Task: estimate the r2SCAN meta-GGA result for an O atom (bonded to 1 In, 1 Ga and 2 Zn; 3.10 Å from the defect) at interstitial H (charge +1; as a hydroxyl; nearest metals Ga at 2.3 Å, Ga at 2.5 Å, In at 3.2 Å, Ga at 3.4 Å and In at 3.5 Å) in InGaZnO<sub>4</sub> (amorphous, quench rate = 270 K/ps) (remark: such values missed their lab check; a learned potential made the glass; includes a lasting rearrangement of the glass; the sign means little, as η is near 1).
Answer: C_Q (e²qQ/h) of ¹⁷O -2.74 MHz and asymmetry parameter of the nuclear quadrupole interaction 0.90